Simulation summary

Q: What does DFT-r2SCAN give for Sc₂Hf₃N₄ (No. 164) (species: N2)?
A: The mean energy to give off all its N2 is 8.52 eV per molecule and the mass that it can give off as N2 is 8.2 %.